Computed values

Task: estimate the PBE+rVV10L result for monoclinic ordered Ge0.3125Si0.6875 (space group Pm, no. 6) ((001)-plane biaxial strain: -0.5%).
Answer: m_h* (harmonic average over directions) 0.172 mₑ

Q: What does PBEsol give for Ru2GeSi (space group P21/m)?
A: The calculated density is 9.052 g cm⁻³, the ⟨d_NN⟩ is 2.446 Å, the lattice parameter along the a axis is 5.819 Å, the cell length b is 2.980 Å, the unit-cell parameter c is 6.410 Å and the β angle of the conventional unit cell is 90.58 °.

Task: estimate the r2SCAN+D4 result for CuInCl4 (space group P2/m) (remark: doubtful).
Answer: m_h* (harmonic average over directions) 4.415 mₑ

Task: estimate the r²SCAN result for rhombohedral TiZr2Al (space group R-3m, no. 166).
Answer: magnetic moment 0.00 μ_B/atom

Task: estimate the PBEsol result for Cs4KF5 (space group C2/m).
Answer: Debye temperature derived from elastic moduli 199.1 K

Task: estimate the HSE06@PBE result for rhombohedral ordered Ge1.5Si1.5N4 (space group R3, no. 146) (under uniaxial strain of +1% in the [0001] direction, other dimensions fixed).
Answer: theoretical E_g^dir 4.309 eV

Q: What does PBE give for tetragonal HfVO4 (space group P-4m2, no. 115) (at 3 gigapascals) (remark: doubtful)?
A: The ⟨d_NN⟩ is 1.981 Å.

Q: What does LDA give for tetragonal ordered Sc0.5Al0.5N (space group P4/mmm, no. 123) ((110)-plane biaxial strain: +0.8%)?
A: The minimum optical phonon frequency ω_min at the Γ point (imaginary modes negative) is 159.4 1/cm.

Q: What does PET-OMat-S (machine-learned potential) give for Pb7S4Se3 (space group R-3m) (R-3m order with 43% unlike pairs)?
A: The enthalpy of formation is -0.56 eV atom⁻¹.

Task: estimate the PET-OMAD-S (machine-learned potential) result for rhombohedral Al3P3N8 (space group R-3m, no. 166).
Answer: minimum optical phonon frequency ω_min at the Γ point (imaginary modes negative) 270.4 1/cm

Task: estimate the PBE result for MgIrAs2 (space group R3m).
Answer: density of electronic states g(E) within roughly 0.2 eV on either side of the Fermi level 0.535 states/eV per atom and average band velocity magnitude at E_F 4.734 10⁵ m/s

Task: estimate the PBE result for trigonal DyFe2Al (space group P-3m1, no. 164).
Answer: lattice parameter along the a axis 5.287 Å and unit-cell parameter c 16.26 Å